Computed values

amorphous multicomponent oxide with In, Ga and Zn cations in a mole ratio of 2:1:1, O atom (bonded to 2 In and 2 Zn; 2.66 Å from the defect) at an O vacancy holding one H (charge +1; as H on metal; the missing O was bonded to 3 In and 1 Zn; nearest metals Zn at 1.9 Å, In at 2.2 Å, In at 2.4 Å, In at 2.6 Å and In at 3.5 Å); r2SCAN (remark: not checked against measurements; a learned potential made the glass; without the cell's charged background, about 0.2 eV higher per unit of positive charge; with the core hole its sign may differ); initial-state O 1s binding-energy shift (relative to its element's mean in the defect-free film): 0.71 eV; initial-state O 1s binding-energy shift (relative to the same atom without the defect): 0.04 eV
amorphous form of InGaZnO4, O atom (bonded to 1 In, 1 Ga and 1 Zn; 4.00 Å from the defect) at an O vacancy holding two H (charge 0; as one H on metal and a hydroxyl; the missing O was bonded to 3 In; nearest metals In at 2.0 Å, In at 2.1 Å, In at 2.3 Å, Zn at 3.0 Å and Zn at 3.2 Å); r2SCAN (remark: not checked against measurements; a learned potential made the glass; it may ionize in a larger cell; includes a lasting rearrangement of the glass; with the core hole its sign may differ); initial-state O 1s binding-energy shift (relative to its element's mean in the defect-free film): -0.32 eV; initial-state O 1s binding-energy shift (relative to the same atom without the defect): 0.20 eV